Calculated properties

crystal & symmetry & system & functional & remark & result \\
\hline
VNiAs & Pnma & +3% uniaxial strain along [100] & PET-MAD-S 1.6 (machine-learned potential) & - & energy difference ΔE with respect to the unstrained lattice 5.500 meV atom⁻¹; σ (uniaxial, tension positive) 4.768 GPa \\
PbSiGe2 & Amm2 & -0.8% uniaxial strain along [100] & PET-OMat-S (machine-learned potential) & - & energy difference ΔE with respect to the unstrained lattice 0.348 meV atom⁻¹; σ (uniaxial, tension positive) -0.505 GPa \\
IrN$_2$ & P2$_1$/c & -2.25% biaxial strain parallel to (100) & r²SCAN & doubtful: two programs disagree under PBEsol & energy difference ΔE with respect to the unstrained lattice 29.48 meV atom⁻¹ \\
NpAl3 & Pm-3m & +4.5% uniaxial strain along [110] & SevenNet-0 (machine-learned potential) & not the ground state & energy difference ΔE with respect to the unstrained lattice 6.560 meV atom⁻¹; σ (uniaxial, tension positive) 2.306 GPa \\
C$_{16}$H$_4$Cl$_4$N$_4$ & P-1 & +1% biaxial strain parallel to (010) & PET-OMAD-S+D3(BJ) (machine-learned potential) & doubtful: it relaxed to a cell whose proportions differ from the given one's by over 8% & energy difference ΔE with respect to the unstrained lattice 0.104 meV atom⁻¹; mean in-plane stress (negative in compression) 0.091 GPa \\
CdTeMoO$_6$ & P-42$_1$m & under uniaxial strain of +2% in the [110] direction & r2SCAN+rVV10 & - & energy difference ΔE with respect to the unstrained lattice 2.024 meV atom⁻¹; σ (uniaxial, tension positive) 2.324 GPa \\
Cu$_4$Al & R-3m & shear strain of +3.6% between the [0001] and [11-20] directions & EAM (force field) & - & energy difference ΔE with respect to the unstrained lattice 2.487 meV atom⁻¹; σ$_{shear}$ 1.783 GPa \\
antiperovskite Sc3InN & Pm-3m & +2.4% biaxial strain in the (111) plane, other dimensions held & PET-OMAD-S (machine-learned potential) & - & energy difference ΔE with respect to the unstrained lattice 15.88 meV atom⁻¹; mean in-plane stress (negative in compression) 5.871 GPa \\
ordered LiAuSe$_{0.5}$S$_{0.5}$ & C2/m & +0.5% biaxial strain parallel to (010) & PET-MAD-S 1.6 (machine-learned potential) & - & energy difference ΔE with respect to the unstrained lattice 0.219 meV atom⁻¹; mean in-plane stress (negative in compression) 0.234 GPa \\
antiperovskite Li$_3$SeH & - & +1% biaxial strain parallel to (111) & SG4 & - & energy difference ΔE with respect to the unstrained lattice 0.528 meV atom⁻¹; mean in-plane stress (negative in compression) 1.040 GPa \\
B2 W$_{0.5}$Mo$_{0.5}$ & - & +2% biaxial strain parallel to (001) & SevenNet-0 (machine-learned potential) & - & energy difference ΔE with respect to the unstrained lattice 9.778 meV atom⁻¹; mean in-plane stress (negative in compression) 4.963 GPa \\
CaPt2GaPb & P4/nmm & -2.4% biaxial strain in the (001) plane & r²SCAN & doubtful & energy difference ΔE with respect to the unstrained lattice 5.668 meV atom⁻¹ \\